Cd3S2Se (P-3m1), (11-20) surface, 5.8 Å film; r²SCAN; mean nearest-neighbour (NN) spacing: 2.696 Å; film thickness t from the outermost nuclear positions: 4.049 Å; shortest nearest-neighbor distance: 2.646 Å